DFT results

When the step H2O* + F* → HF* + OH* on Mo(110) with a preadsorbed F coverage of 10.7 nm⁻² (1.12 nm² cell) is calculated with harmonic transition-state theory on RPBE//rev-vdW-DF2 (remark: the layer rearranges into a higher form than its reference, and a lower one may exist; the layer has a lower arrangement that the search missed), the log₁₀(k_1/s⁻¹), forward step, per site with θ = 1 for each adsorbed reactant, T = 200 °C is 9.2, the log₁₀(k_1/s⁻¹), forward step, per site with θ = 1 for each adsorbed reactant, T = 300 °C is 10.1 and the log₁₀(k_1/s⁻¹), forward step, per site with θ = 1 for each adsorbed reactant, T = 400 °C is 10.8.
We ran r2SCAN-D4/SMD//B3LYP-D4 on the aqueous cleavage of the B-N bond of B(OH)2-NHB(NH2)2 (a cluster model of boron nitride) by HF with H3O⁺ (3 further explicit waters, etchant at 1 mol/L, its parts already together, an alternative to the lowest path found, associative path) (remark: this method missed its lab check) and found that its Δ‡G at 25 °C (greatest increase from the reactants or any preceding local minimum) is 50.8 kJ mol⁻¹.
We ran r2SCAN on antipolar Pbca-HfO2 with 6.25% of the host cations replaced by cobalt and 3.12% of the oxygen sites left vacant to compensate (stress-free, one quasi-random Hf30Co2O62 cell) (remark: not checked against measurements) and found that its energy relative to the polar orthorhombic Pca2_1 phase is -13.0 meV per formula unit.
When antipolar orthorhombic Hf0.5Zr0.5O2 (space group Pbca) in which gadolinium and cerium substitute for 12.5% and 6.25% of the cations, respectively, and 3.12% of the oxygen sites are left empty to compensate (stress-free, one quasi-random Hf13Zr13Gd4Ce2O62 cell) is calculated with r2SCAN+rVV10 (remark: the antipolar phase is strongly distorted), the ECN of Ce is 7.5, the average bond length of Ce is 2.320 Å, the ECN of O is 3.4 and the average bond length of O is 2.162 Å.